Computed values

HF-adsorbed rutile TiO2(110) (surface density 2.6 HF nm⁻², no preadsorbed species), simulation cell with a 1.15 nm² cross-section parallel to the surface by r²SCAN+rVV10 (remark: a rebuilt layer, which a real surface needn't reach; from a provisional projection; sensitive to the slab's thickness) => baseline mean ICOHP per surviving O–Ti back bond, prior to modification, surface O that goes on to bond 1 added H -6.06 eV, ICOHP_avg,after of retained O–Ti back bonds for surface O coordinated by 1 added H -3.57 eV